{"compound": "Sr₂YAgSe₄", "space_group": "P2/m", "method": "r2SCAN meta-GGA", "volume per atom [A^3/atom]": 27.3}
{"compound": "zinc-blende AlP", "space_group": "F-43m", "system": "-1% uniaxial strain along [110]", "method": "PBEsol+D3", "volume per atom [A^3/atom]": 20.2}